Computed values

Crystal, Space group, Case, Functional, Remark, Result, measured
In2Ge2O7, I41/amd, "Mo substituting for In, 1 in 8", DFT-HSE06, doubtful, computed max. energy gap near EF 1.338 eV, undoped In2Ge2O7 (C2/m): band gap = 4.43 eV
AgAu2Nb (1 1 0), #123, 8.1 Å film, DFT-r2SCAN, -, surface energy 1.49 J/m2, -
Zn4Cu4Ca (1 0 1), #87, 7.6 Å film, DFT-HSE06, doubtful, DOS near EF (about ±0.2 eV) 0.341 states/eV per atom, -
Ag2BeSiTeSe3, #1, -, DFT-PBEsol, -, electron band mass 0.13 m_e, -
ordered CuGa0.5Al0.5Se2, #121, "aluminum-site cadmium, 1 in 5", DFT-PBEsol, -, computed max. energy gap near EF 0.241 eV; computed electronic gap between occupied and empty levels 0.000 eV, "undoped CuGa0.5Al0.5Se2 (alloy): band gap = 2.21 eV (single crystal, 10 K, from A exciton series, wavelength-modulated reflectivity)"
AlPd2Sr, #194, "neutral palladium-on-aluminum antisite defect, 32-atom cell, from the pure elements", DFT-PBEsol, doubtful, ΔEf 1.11 eV, -
Ba2EuNbO6, I4/m, "Mo substituting for Nb, 1 in 4", DFT-PBEsol, -, DOS near EF (about ±0.4 eV) 0.695 states/eV per atom; spin polarisation of the electronic states near the Fermi level 99.99 %; total magnetization of the cell 25 μ_B; maximum local spin moment 6.129 μ_B, -
L12 NbRu3, Pm-3m, "Zn substituting for Nb, 1 in 8", DFT (LDA), doubtful: it includes the strain energy of another functional's geometry, energy of substitution 1.61 eV, -
Pt5V4Nb (1 0 1), #123, 10.7 Å film, DFT-PBEsol, -, computed band-gap energy 0.00 eV, -
HfTiN2, R-3m, "neutral Hf-on-Ti antisite, 28-atom cell", DFT-r2SCAN, -, mean outward displacement of first-shell atoms from the defect site 0.018 Å; greatest distance moved by any host atom 0.050 Å, -
NbMo2Se2Te4, P3m1, "neutral Mo vacancy (site 2 of 2), 36-atom cell", optB88-vdW, "doubtful: the cells may differ in a second way, such as a distortion that only some of them made, so their differences needn't come from the stated change", DOS near EF (about ±0.4 eV) 0.543 states/eV per atom, -
2H-AlCuO2, -, "copper-site tantalum, 12.5% Ta", PBEsol+SOC, "doubtful: the moment doesn't fit the electron count, so bands are partly filled on this k-mesh", total magnetization of the cell 1.38 μ_B; maximum local spin moment 0.579 μ_B; largest magnitude of the atomic orbital moment μL 0.051 μ_B, -